| Formula | Space group | System | Method | Remark | Result | experiment |
|---|---|---|---|---|---|---|
| Pb<sub>2</sub>SSe | P4/mmm, #123 | (110) surface plane, 9.2 Å thick layer | HSE06@PBE | - | valence band maximum below the vacuum level 4.78 eV | - |
| Mg<sub>5</sub>ZnO<sub>6</sub> | - | (100) slab, thickness ~13 Å, Sn replacing the outermost Mg atoms | DFT-PBEsol | - | calculated lowest direct band-gap energy E<sub>dir</sub> 2.268 eV | - |
| SnPbSi4Ge6 | Cm | - | DFT-PBE | doubtful: it includes the strain energy of another functional's geometry | E<sub>f</sub> 0.12 eV/atom | - |
| NiCu<sub>9</sub> | P-6m2, #187 | Ag atom occupying a Cu lattice site (site 1 of 5), dopant: Ag, 11.1% | DFT (LDA) | - | DOS within ~0.4 eV of E<sub>F</sub> 0.464 states/eV per atom; total spin magnetic moment of the cell 0.073 μB; largest single-site spin moment (m<sub>max</sub>) 0.079 μB | - |
| PtCuAl<sub>4</sub> | R-3m, #166 | (11-20) surface plane, 6.2 Å thick layer | r²SCAN+SOC | - | WF 4.54 eV | - |
| Mo<sub>2</sub>CuNiAl<sub>8</sub> | P4/mmm, #123 | - | DFT-r2SCAN | - | DOS within ~0.4 eV of E<sub>F</sub> 0.179 states/eV per atom; highest Γ-point phonon frequency of the simulation cell 426.7 cm^-1; mixing energy relative to MoCuAl<sub>4</sub> and MoNiAl<sub>4</sub> in the I4/mmm structure -16.05 meV/atom | - |
| LaY | R3m, #160 | - | DFT-r2SCAN | - | a 3.701 Å; c-axis lattice parameter 53.33 Å | - |
| Hg3ZnSe2Te2 | Cm | - | DFT-PBEsol | - | volume per atom 29.8 Å³/atom | - |
| In<sub>3</sub>AlSb<sub>2</sub>As<sub>2</sub> | C2, #5 | Si atom occupying a Sb lattice site, dopant: Si, 25% | DFT-r2SCAN | - | a 13.73 Å; length of lattice vector b 6.176 Å; c-axis lattice parameter 6.170 Å; average bond length at the dopant site (4 nearest neighbors) 2.565 Å; atomic volume change ΔΩ/Ω<sub>0</sub> -2.978 % | - |
| Na<sub>2</sub>LiNi<sub>3</sub>O<sub>6</sub> | P-1, #2 | (001) surface plane, 12.4 Å thick layer | DFT-PBEsol | - | specific surface energy 0.54 J/m² | - |
| In<sub>4</sub>GaAs<sub>2</sub>Sb<sub>3</sub> | R3m, #160 | (11-20) surface plane, 8.9 Å thick layer | DFT-PBE | - | calculated lowest direct band-gap energy E<sub>dir</sub> 0.929 eV | - |
| cubic ScB<sub>12</sub> | - | (001) surface plane, 7.4 Å thick layer | DFT-PBEsol | - | mean nearest-neighbour distance 1.731 Å; geometric slab thickness excluding atomic radii 6.030 Å; shortest interatomic distance 1.631 Å | - |
| MnFe<sub>2</sub> | Fmmm, #69 | (001) surface plane, 5.9 Å thick layer | DFT-PBEsol | - | mean nearest-neighbour distance 2.370 Å; geometric slab thickness excluding atomic radii 3.854 Å; shortest interatomic distance 2.370 Å | - |
| Zn<sub>2</sub>Ge<sub>2</sub>As<sub>3</sub>P | C2, #5 | - | DFT-PBE | - | volume per atom 22.7 Å³/atom | - |
| SnS<sub>2</sub> | - | Br atom occupying a S lattice site in a sheet, on 1 of 24 sublattice sites | DFT-r2SCAN | doubtful: it includes the strain energy of another functional's geometry | substitutional energy 0.08 eV | - |
| LaLuO<sub>3</sub> | P2<sub>1</sub>/m, #11 | - | DFT-PBE | - | lowest zone-center optical phonon frequency (negative if imaginary) 75.88 cm^-1 | - |
| InAlN2 | R3m | neutral Al-on-In antisite, 28-atom cell | HSE06@PBE | - | calculated maximum gap around the Fermi energy 2.033 eV; calculated energy gap between occupied and unoccupied states 2.033 eV | Al0.5In0.5N (alloy, wurtzite, P63mc): optical gap 2.56 eV (film, sputtered on sapphire, degenerate n-type 10^20-10^21 cm-3, Burstein-Moss shifted) |
| monoclinic HfO2 | P21/c | (010) surface, 10.3 Å film | DFT-PBE | doubtful: the cell's symmetry or starting geometry may have kept it from a lower structure | CBM depth below vacuum 1.82 eV | HfO2 (phase not stated): electron affinity 2.5 eV |
| Li<sub>2</sub>Pt | P6/mmm, #191 | (11-20) surface plane, 12.5 Å thick layer | DFT-PBEsol | - | specific surface energy 0.98 J/m² | - |
| Sr<sub>2</sub>ZrSnO<sub>6</sub> | Fm-3m, #225 | - | DFT (LDA) | - | G<sub>Hill</sub> 95.99 GPa; Hill-averaged Young's modulus 243.5 GPa; elastic tensor component C<sub>11</sub> 347.4 GPa; elastic tensor component C<sub>12</sub> 89.07 GPa; elastic tensor component C<sub>44</sub> 78.58 GPa; Hill-averaged Poisson ratio 0.268 | - |
| Ge<sub>2</sub>Sc<sub>2</sub>Se<sub>5</sub> | P-3m1, #164 | isolated sheet, 1L | r²SCAN+rVV10 | - | valence band maximum below the vacuum level 6.02 eV | - |
| NiAs-type SnCu | - | (11-20) surface plane, 6.2 Å thick layer | DFT-PBEsol | - | DOS within ~0.2 eV of E<sub>F</sub> 0.537 states/eV per atom | - |
| indium gallium aluminum oxide InGaAl2O6 | No. 146 | - | HSE06@PBE | - | calculated band gap E<sub>g</sub> 4.76 eV | - |
| GaTeCl | Pnnm, #58 | isolated sheet, 1L | HSE06+D3(BJ)-ATM | - | CBM depth below vacuum 3.88 eV | - |
| SnGe<sub>4</sub>SeTe<sub>4</sub> | Cm, #8 | - | r²SCAN+rVV10 | - | a 7.237 Å; length of lattice vector b 4.185 Å; c-axis lattice parameter 18.15 Å | - |
| AlInO<sub>3</sub> | P6<sub>3</sub>/mmc, #194 | - | DFT-r2SCAN | - | volume per atom 10.9 Å³/atom | - |
| GaAlAs<sub>2</sub> | Cm, #8 | neutral vacancy on the As sublattice (site 2 of 4), biaxial ε<sub>∥</sub> = -0.8% in (100) ({0001} in hexagonal indices), 32 atoms/cell, μ<sub>i</sub> from the pure elements | DFT-PBEsol | - | ΔE<sub>f</sub> 3.31 eV | - |
| TiW7 | Cmmm | (010) surface, 11.2 Å film | DFT-PBEsol | - | specific surface energy 3.40 J/m² | - |
| Cu<sub>3</sub>Se<sub>2</sub> | Cmm2, #35 | - | PBE+D3(BJ) | - | DOS within ~0.4 eV of E<sub>F</sub> 0.474 states/eV per atom | - |
| Hf<sub>2</sub>ZrVN<sub>4</sub> | Cmmm, #65 | - | DFT-PBE | - | DOS within ~0.4 eV of E<sub>F</sub> 0.382 states/eV per atom; spin polarization near the Fermi level 9.46 %; largest single-site spin moment (m<sub>max</sub>) 1.246 μB | - |
| Hf<sub>2</sub>ZrSnO<sub>8</sub> | P1, #1 | - | DFT-PBEsol | - | compression modulus 211 GPa | - |
| Ti3CN2 | P21/m | - | DFT-PBE | - | a 5.244 Å; length of lattice vector b 3.023 Å; c-axis lattice parameter 7.406 Å; mass density 5.195 g/cc; mean nearest-neighbour distance 2.123 Å; conventional unit-cell parameter β 90.00 deg | - |